Calculated properties

1. gaseous GeH2(OMe)2, name: dimethoxygermane: binary-encounter-Bethe (BEB) theory on Hartree-Fock orbitals with an ωB97M-V threshold (remark: not checked against measurements) maximum total electron-impact ionization cross section 12.4 Å², electron energy E_max at peak ionization cross section 80 eV